Zr3ReAl3Si2 (P-62m), +2% uniaxial strain along [0001]; r²SCAN; average strain perpendicular to the loading direction -0.602 %
AgPt (P4/mmm); WC (remark: doubtful); mean Fermi speed 5.277 10⁵ m/s